According to r2SCAN meta-GGA, monoclinic Mo3Al8 (space group C2/m) has an elastic tensor component C46 of -20.1 GPa.

According to HSE06 hybrid DFT, LaCuSnTeSe2 (space group Cmcm) has a calculated bandgap of 1.43 eV.

At the r2SCAN meta-GGA level, Mg5Ag6Al (space group Immm) shows a density of states at the Fermi energy of 0.26 per eV per atom.

At the r2SCAN meta-GGA level, cubic MnCo3N (space group Pm-3m) shows a volume scaling exponent of the magnetic moment of 0.42 and an inverse volume compressibility of 217 GPa.